Calculated properties

Ca₂RhAgN (space group P4/mmm) / r2SCAN / compression modulus: 81 GPa
In2ScAgPd2 (space group I4mm) / MACE-MPA-0 (machine-learned potential) / compression modulus: 83 GPa
HfNbAg (space group P4/nmm) / GAM / compression modulus: 119 GPa
Ti₅Co₆Ni (space group Immm) / PET-OMat-S (machine-learned potential) / compression modulus: 175 GPa